Calculated properties

Task: estimate the scalar-relativistic r²SCAN result for an isolated pair of neutral C and Ru atoms (lowest electronic state found, relative to the separate atoms) (remark: not checked against measurements).
Answer: interaction energy (0.45 Å apart) 737.0 eV, interaction energy (0.5 Å apart) 545.8 eV, interaction energy (0.6 Å apart) 310.5 eV, interaction energy (0.7 Å apart) 176.2 eV, interaction energy (0.8 Å apart) 96.52 eV and interaction energy (0.9 Å apart) 50.91 eV

Task: estimate the scalar-relativistic MP2 result for a neutral Be atom interacting with a neutral Xe atom in vacuum (pair energy minus the sum of the isolated-atom energies, lowest state found) (remark: not checked against measurements).
Answer: interaction energy (1 Å apart) 60.02 eV, interaction energy (1.1 Å apart) 42.44 eV, interaction energy (1.2 Å apart) 29.99 eV, interaction energy (1.3 Å apart) 21.16 eV, interaction energy (1.4 Å apart) 14.97 eV and interaction energy (1.5 Å apart) 10.67 eV

Q: What does scalar-relativistic ωB97M-V give for a neutral H atom interacting with a neutral B atom in vacuum (pair energy minus the sum of the isolated-atom energies, lowest state found) (remark: not checked against measurements)?
A: The interaction energy (0.25 Å apart) is 112.0 eV, the interaction energy (0.3 Å apart) is 80.10 eV, the interaction energy (0.35 Å apart) is 58.20 eV, the interaction energy (0.4 Å apart) is 42.48 eV, the interaction energy (0.45 Å apart) is 30.91 eV and the interaction energy (0.5 Å apart) is 22.27 eV.

Task: estimate the scalar-relativistic Hartree-Fock result for a neutral N atom interacting with a neutral W atom in vacuum (pair energy minus the sum of the isolated-atom energies, lowest state found) (remark: not checked against measurements).
Answer: interaction energy (0.2 Å apart) 8163.8 eV, interaction energy (0.25 Å apart) 4985.1 eV, interaction energy (0.3 Å apart) 3247.0 eV, interaction energy (0.35 Å apart) 2180.9 eV, interaction energy (0.4 Å apart) 1503.1 eV and interaction energy (0.45 Å apart) 1066.2 eV

Q: What does scalar-relativistic Hartree-Fock give for a neutral N atom interacting with a neutral Ti atom in vacuum (pair energy minus the sum of the isolated-atom energies, lowest state found) (remark: not checked against measurements)?
A: The interaction energy (0.35 Å apart) is 969.9 eV, the interaction energy (0.4 Å apart) is 703.9 eV, the interaction energy (0.45 Å apart) is 524.1 eV, the interaction energy (0.5 Å apart) is 392.1 eV, the interaction energy (0.6 Å apart) is 215.6 eV and the interaction energy (0.7 Å apart) is 118.4 eV.

Task: estimate the scalar-relativistic MP2 result for an isolated pair of neutral B and Hg atoms (lowest electronic state found, relative to the separate atoms) (remark: not checked against measurements).
Answer: interaction energy (0.2 Å apart) 6349.9 eV, interaction energy (0.25 Å apart) 3927.5 eV, interaction energy (0.3 Å apart) 2589.0 eV, interaction energy (0.35 Å apart) 1761.2 eV, interaction energy (0.4 Å apart) 1232.1 eV and interaction energy (0.45 Å apart) 888.1 eV

Q: What does scalar-relativistic ωB97M-V give for a neutral Mg atom interacting with a neutral Bi atom in vacuum (pair energy minus the sum of the isolated-atom energies, lowest state found) (remark: not checked against measurements; lacks spin-orbit coupling, which matters here)?
A: The interaction energy (1.6 Å apart) is 13.49 eV, the interaction energy (1.8 Å apart) is 6.470 eV, the interaction energy (2 Å apart) is 2.834 eV, the interaction energy (2.2 Å apart) is 1.029 eV, the interaction energy (2.4 Å apart) is 0.240 eV and the interaction energy (2.6 Å apart) is -0.070 eV.

Q: What does scalar-relativistic r²SCAN give for a neutral N atom interacting with a neutral O atom in vacuum (pair energy minus the sum of the isolated-atom energies, lowest state found) (remark: not checked against measurements)?
A: The interaction energy (0.6 Å apart) is 68.46 eV, the interaction energy (0.7 Å apart) is 29.29 eV, the interaction energy (0.8 Å apart) is 9.481 eV, the interaction energy (0.9 Å apart) is -0.490 eV and the interaction energy (1 Å apart) is -4.960 eV.

Q: What does scalar-relativistic LDA give for a neutral Ru atom interacting with a neutral Tl atom in vacuum (pair energy minus the sum of the isolated-atom energies, lowest state found) (remark: not checked against measurements; lacks spin-orbit coupling, which matters here)?
A: The interaction energy (1.8 Å apart) is 6.425 eV, the interaction energy (2 Å apart) is 0.519 eV, the interaction energy (2.2 Å apart) is -1.826 eV and the interaction energy (2.4 Å apart) is -2.681 eV.

Q: What does scalar-relativistic PBE0 give for an isolated pair of neutral Tc atoms (lowest electronic state found, relative to the separate atoms) (remark: not checked against measurements)?
A: The interaction energy (1.3 Å apart) is 33.56 eV, the interaction energy (1.4 Å apart) is 17.16 eV, the interaction energy (1.5 Å apart) is 7.460 eV, the interaction energy (1.6 Å apart) is 1.962 eV, the interaction energy (1.8 Å apart) is -2.210 eV and the interaction energy (2 Å apart) is -2.486 eV.

Task: estimate the scalar-relativistic PBE0 result for a neutral Fe atom interacting with a neutral Os atom in vacuum (pair energy minus the sum of the isolated-atom energies, lowest state found) (remark: not checked against measurements; lacks spin-orbit coupling, which matters here).
Answer: interaction energy (1 Å apart) 132.1 eV, interaction energy (1.1 Å apart) 77.40 eV, interaction energy (1.2 Å apart) 44.52 eV, interaction energy (1.3 Å apart) 25.09 eV, interaction energy (1.4 Å apart) 13.81 eV and interaction energy (1.5 Å apart) 7.393 eV

Q: What does scalar-relativistic r²SCAN give for a neutral I atom interacting with a neutral Xe atom in vacuum (pair energy minus the sum of the isolated-atom energies, lowest state found) (remark: not checked against measurements)?
A: The interaction energy (2.4 Å apart) is 2.935 eV, the interaction energy (2.6 Å apart) is 1.342 eV, the interaction energy (2.8 Å apart) is 0.543 eV, the interaction energy (3 Å apart) is 0.165 eV, the interaction energy (3.25 Å apart) is -0.020 eV and the interaction energy (3.5 Å apart) is -0.068 eV.

Q: What does scalar-relativistic PBE0 give for a neutral Cu atom interacting with a neutral Pd atom in vacuum (pair energy minus the sum of the isolated-atom energies, lowest state found) (remark: not checked against measurements)?
A: The interaction energy (0.3 Å apart) is 8411.3 eV, the interaction energy (0.35 Å apart) is 5649.0 eV, the interaction energy (0.4 Å apart) is 3914.7 eV, the interaction energy (0.45 Å apart) is 2813.7 eV, the interaction energy (0.5 Å apart) is 2050.6 eV and the interaction energy (0.6 Å apart) is 1066.2 eV.

Q: What does scalar-relativistic CCSD(T) give for a neutral Ne atom interacting with a neutral Se atom in vacuum (pair energy minus the sum of the isolated-atom energies, lowest state found) (remark: not checked against measurements)?
A: The interaction energy (0.45 Å apart) is 938.7 eV, the interaction energy (0.5 Å apart) is 696.3 eV, the interaction energy (0.6 Å apart) is 408.9 eV, the interaction energy (0.7 Å apart) is 244.4 eV, the interaction energy (0.8 Å apart) is 144.1 eV and the interaction energy (0.9 Å apart) is 85.53 eV.

Task: estimate the scalar-relativistic LDA result for a neutral S atom interacting with a neutral Os atom in vacuum (pair energy minus the sum of the isolated-atom energies, lowest state found) (remark: not checked against measurements).
Answer: interaction energy (0.7 Å apart) 540.4 eV, interaction energy (0.8 Å apart) 326.4 eV and interaction energy (0.9 Å apart) 197.9 eV

Task: estimate the scalar-relativistic CCSD(T) result for a neutral Ni atom interacting with a neutral Cu atom in vacuum (pair energy minus the sum of the isolated-atom energies, lowest state found) (remark: not checked against measurements).
Answer: interaction energy (0.8 Å apart) 230.3 eV, interaction energy (0.9 Å apart) 138.8 eV, interaction energy (1 Å apart) 83.16 eV, interaction energy (1.1 Å apart) 50.10 eV, interaction energy (1.3 Å apart) 18.18 eV and interaction energy (1.4 Å apart) 10.57 eV

Q: What does scalar-relativistic r²SCAN give for a neutral Li atom interacting with a neutral Hf atom in vacuum (pair energy minus the sum of the isolated-atom energies, lowest state found) (remark: not checked against measurements)?
A: The interaction energy (0.4 Å apart) is 679.4 eV, the interaction energy (0.45 Å apart) is 487.6 eV, the interaction energy (0.5 Å apart) is 356.4 eV and the interaction energy (0.6 Å apart) is 201.3 eV.

Q: What does scalar-relativistic CCSD(T) give for a neutral He atom interacting with a neutral Se atom in vacuum (pair energy minus the sum of the isolated-atom energies, lowest state found) (remark: not checked against measurements)?
A: The interaction energy (2.2 Å apart) is 0.391 eV, the interaction energy (2.4 Å apart) is 0.193 eV, the interaction energy (2.6 Å apart) is 0.090 eV and the interaction energy (2.8 Å apart) is 0.039 eV.

Task: estimate the scalar-relativistic ωB97M-V result for a neutral Al atom interacting with a neutral Kr atom in vacuum (pair energy minus the sum of the isolated-atom energies, lowest state found) (remark: not checked against measurements).
Answer: interaction energy (0.5 Å apart) 979.9 eV, interaction energy (0.6 Å apart) 563.8 eV, interaction energy (0.7 Å apart) 333.8 eV, interaction energy (0.8 Å apart) 211.0 eV, interaction energy (0.9 Å apart) 141.4 eV and interaction energy (1 Å apart) 98.28 eV

Q: What does scalar-relativistic CCSD(T) give for an isolated pair of neutral Pd and Cd atoms (lowest electronic state found, relative to the separate atoms) (remark: not checked against measurements)?
A: The interaction energy (0.9 Å apart) is 376.6 eV, the interaction energy (1 Å apart) is 243.7 eV, the interaction energy (1.1 Å apart) is 159.5 eV, the interaction energy (1.2 Å apart) is 104.8 eV, the interaction energy (1.3 Å apart) is 68.77 eV and the interaction energy (1.4 Å apart) is 44.71 eV.

Q: What does scalar-relativistic CCSD(T) give for a neutral Cr atom interacting with a neutral Kr atom in vacuum (pair energy minus the sum of the isolated-atom energies, lowest state found) (remark: not checked against measurements)?
A: The interaction energy (1.8 Å apart) is 5.463 eV, the interaction energy (2 Å apart) is 2.630 eV, the interaction energy (2.2 Å apart) is 1.230 eV, the interaction energy (2.4 Å apart) is 0.599 eV, the interaction energy (2.6 Å apart) is 0.309 eV and the interaction energy (2.8 Å apart) is 0.167 eV.

Q: What does scalar-relativistic LDA give for an isolated pair of neutral Sc and Ba atoms (lowest electronic state found, relative to the separate atoms) (remark: not checked against measurements)?
A: The interaction energy (1.2 Å apart) is 79.63 eV, the interaction energy (1.3 Å apart) is 54.39 eV, the interaction energy (1.4 Å apart) is 37.54 eV, the interaction energy (1.5 Å apart) is 25.44 eV, the interaction energy (1.6 Å apart) is 17.07 eV and the interaction energy (1.8 Å apart) is 7.204 eV.

Task: estimate the scalar-relativistic MP2 result for a neutral H atom interacting with a neutral Ge atom in vacuum (pair energy minus the sum of the isolated-atom energies, lowest state found) (remark: not checked against measurements).
Answer: interaction energy (0.6 Å apart) 43.07 eV, interaction energy (0.7 Å apart) 25.82 eV, interaction energy (0.8 Å apart) 14.89 eV, interaction energy (0.9 Å apart) 7.958 eV, interaction energy (1 Å apart) 3.560 eV and interaction energy (1.1 Å apart) 0.802 eV

Task: estimate the scalar-relativistic PBE0 result for an isolated pair of neutral Al and Sc atoms (lowest electronic state found, relative to the separate atoms) (remark: not checked against measurements).
Answer: interaction energy (0.15 Å apart) 9675.7 eV, interaction energy (0.2 Å apart) 5544.5 eV, interaction energy (0.25 Å apart) 3489.4 eV, interaction energy (0.3 Å apart) 2378.9 eV, interaction energy (0.35 Å apart) 1696.2 eV and interaction energy (0.4 Å apart) 1193.8 eV